DFT results

1. hydroxylated m-HfO$_{2}$($\bar{1}$11) with terminal and bridging OH coverages of 2.3 and 2.3 nm⁻², surface O atom (bonded to 3 Hf, and to Zr of the adsorbate; 1.4 Å below the adsorbate-free surface's top heavy atom) beside the adsorbed product of the step O-H* + O-Zr(C5H5)(NMe2)2* → (O)2Zr(C5H5)(NMe2)* + HNMe2 (earlier: ZrCp(NMe2)3 binds at O-H and loses NMe2 as HNMe2), coverage 0.76 per nm²: r2SCAN on r2SCAN+rVV10 geometries (remark: the product may have lower forms) ground-state partial charge on O from Bader analysis -1.34 e, net Bader charge of the core-ionized oxygen atom, core-hole charge included -0.82 e